First-principles data

## InGa₃Te₂Se₂ in No. 156, neutral Ga_{Te} center (next to 3 Ga), 32-atom supercell, referenced to the pure elements
PBE+D3(BJ) results
formation enthalpy: 2.02 eV

## KPt₂Se₃ in No. 166, neutral V_{K} center, 24-atom supercell, referenced to the pure elements
LAK results
remark: doubtful: it includes the strain energy of another functional's geometry
formation enthalpy: 3.09 eV

## NbVN₂ in No. 25, neutral vanadium-on-niobium antisite, 32-atom supercell, referenced to the pure elements
GGA-PBEsol results
formation enthalpy: -0.07 eV

## ordered Nb₃Al₀.₅In₀.₅ in No. 200, neutral Nb_{In} center, 32-atom supercell, referenced to the pure elements
r²SCAN results
formation enthalpy: -0.17 eV